DFT results

According to PET-OMAD-S+D3(BJ) (machine-learned potential), ordered AgInTe0.5Se1.5 (C2, #5) has a bulk modulus of 53 GPa.
According to r²SCAN, Sr2HfO4 (Pbam) (-3% biaxial strain in the (001) plane) has a computed band gap of 3.9 eV.
According to HSE, CsLi2Sb (R-3m) has a computed band gap of 1.1 eV.
According to PET-MAD-S 1.6 (machine-learned potential), TiPd2 (I4/mmm) (-3% uniaxial strain along [001], other dimensions held) has a lowest optical phonon at the zone centre (negative if imaginary) of 151.4 cm⁻¹.
According to GGA-PBEsol, WSn (P6/mmm, #191) (in the VSn lattice) has a density of states within about 0.2 eV of the Fermi level of 0.505 states/eV per atom, a Drude plasma energy (mean over directions) of 5.260 eV, a Drude plasma energy (in the basal plane) of 4.705 eV, a Drude plasma energy (along c) of 6.223 eV, a resistivity times mean free path, ρλ (mean over directions) of 11.57 10⁻¹⁶ Ω m² and a resistivity times mean free path, ρλ (in the basal plane) of 13.65 10⁻¹⁶ Ω m².
At the HSE level, Au2TeS (Cmc21) (remark: doubtful: it relaxed to a cell whose proportions differ from the given one's by over 8%) shows a formation energy of 0.1 eV/atom.
According to rVV10, W2Se3Te (P3m1) (+3% biaxial strain in the (0001) plane) has a lowest optical phonon at the zone centre (negative if imaginary) of 20.18 cm⁻¹.
According to rev-vdW-DF2, TlTeS (P1, #1) has a formation energy of -0.3 eV/atom.
According to MS2, ReMo3Se8 (P-6m2) (remark: doubtful: it includes the strain energy of another functional's geometry) has a formation energy of -0.5 eV/atom.
According to r²SCAN, BiSO (I4/mmm, #139) has a lowest optical phonon at the zone centre (negative if imaginary) of 57.11 cm⁻¹.
According to r2SCAN+D3(BJ), NaAgAl2S4 (I-4, #82) (ε_biax = +2% in the (001) plane, all other strains zero) has an energy relative to the unstrained cell of 6.999 meV/atom and a mean in-plane stress, positive in tension of 2.481 GPa.
At the rVV10 level, Ge2Bi2S5 (P-3m1, #164) shows a volume of 24 Å³/atom.
According to PBEsol+U, ordered Sn0.5Si0.5O2 (C2221, #20) has a computed band gap of 3.0 eV.
At the r²SCAN level, Mo5W (P4/mmm) shows a computed band gap of 0.0 eV.
According to WC, LaAuGaAl2 (Imm2, #44) has a density of states within about 0.2 eV of the Fermi level of 0.267 states/eV per atom.
At the r²SCAN level, Bi2InSe4Cl (C2/m, #12) (remark: doubtful: it relaxed to a cell whose proportions differ from the given one's by over 8%) shows a bulk modulus of 27 GPa.
At the r²SCAN level, delafossite AgAlO2 (R-3m, #166) (at a pressure of 1.5 GPa) shows a change in volume of -0.841 %.
At the WC level, SrPbSSe (R3m, #160) shows a mean electron effective mass of 0.22 m_e.
At the HSE level, YTi2N3 (P-3m1, #164) (in the YHf2N3 lattice) (remark: without LO-TO splitting) shows a highest zone-center phonon frequency of 456 cm-1.
According to HSEsol, Hf2TiS3Se3 (R3, #146) has a computed smallest direct gap of 1.510 eV.
At the GGA-PBEsol level, TaMo5 (Cmmm) (+1% biaxial strain in the (001) plane) shows a lowest optical phonon at the zone centre (negative if imaginary) of 160.9 cm⁻¹.
According to HSE06+D3(BJ), HfPtS3Se (P3m1, #156) has a highest zone-centre vibration of the computed cell of 351.4 cm⁻¹.
At the evGW0@r2SCAN level, ordered Mg0.25Zn0.75S0.5Se0.5 (R3m, #160) (uniaxially strained by +0.5% along [0001]) shows a computed band gap of 3.1 eV.
According to SevenNet-0 (machine-learned potential), ScPdAg (P63/mmc, #194) has a volume of 18 Å³/atom.